Simulation summary

## cubic nickel zinc oxide Ni<sub>3</sub>ZnO<sub>4</sub> (Pm-3n, cubic)
DFT-LDA results
remark: doubtful: it includes the strain energy of another functional's geometry
enthalpy of formation: -1.21 eV/atom

## orthorhombic BiSbO<sub>2</sub>Se<sub>2</sub> (Cmmm, orthorhombic)
optB88-vdW results
remark: doubtful: it includes the strain energy of another functional's geometry
enthalpy of formation: -0.51 eV/atom

## BaPtP (P213)
PET-OMat-S (machine-learned potential) results
enthalpy of formation: -1.09 eV/atom

## monoclinic indium gallium aluminum antimonide In<sub>3</sub>Ga<sub>2</sub>AlSb<sub>6</sub> (Cm, monoclinic)
r²SCAN results
enthalpy of formation: -0.22 eV/atom

## orthorhombic rubidium magnesium iron fluoride Rb<sub>4</sub>MgFe<sub>3</sub>F<sub>12</sub> (C222, orthorhombic)
PBE+U results
enthalpy of formation: -2.98 eV/atom

## trigonal Pd-Ir compound PdIr (P-3m1, trigonal)
MACE-MPA-0 (machine-learned potential) results
enthalpy of formation: 0.05 eV/atom

## InGaO3 (R3c)
GGA-PBE results
enthalpy of formation: -1.64 eV/atom

## orthorhombic SnPb<sub>2</sub>SeTe<sub>2</sub> (Imm2, orthorhombic)
SevenNet-0 (machine-learned potential) results
enthalpy of formation: -0.44 eV/atom

## Sn3GeO4 (Cm)
LAK results
remark: doubtful: it includes the strain energy of another functional's geometry
enthalpy of formation: -1.23 eV/atom

## rhombohedral SnGeSb<sub>4</sub>Se<sub>8</sub> (R-3m, rhombohedral)
r²SCAN results
remark: doubtful: it includes the strain energy of another functional's geometry
enthalpy of formation: -0.25 eV/atom

## tetragonal iridium platinum aluminum arsenide Ir<sub>2</sub>Pt<sub>2</sub>AlAs (P4mm, tetragonal)
GGA-PBEsol results
enthalpy of formation: -0.19 eV/atom

## orthorhombic PZT 50/50 (Pmm2, orthorhombic), starting from the Pm structure
GGA-PBE results
enthalpy of formation: -2.41 eV/atom

## cubic cobalt monosilicide (Fm-3m, cubic)
MACE-MPA-0 (machine-learned potential) results
enthalpy of formation: 0.12 eV/atom
expt.: CoSi (P213): formation enthalpy = -100.4 kJ/mol (298 K)

## alpha-quartz silicon dioxide
GGA-PBEsol results
enthalpy of formation: -2.85 eV/atom
expt.: formation enthalpy = -910.94 kJ/mol (alpha, 298 K)

## monoclinic barium aluminum titanium oxide Ba<sub>3</sub>Al<sub>2</sub>TiO<sub>8</sub> (Cm, monoclinic)
GGA-PBE results
remark: doubtful: it includes the strain energy of another functional's geometry
enthalpy of formation: -2.73 eV/atom

## CoRhAs (P-62m)
PET-OMat-S (machine-learned potential) results
enthalpy of formation: -0.15 eV/atom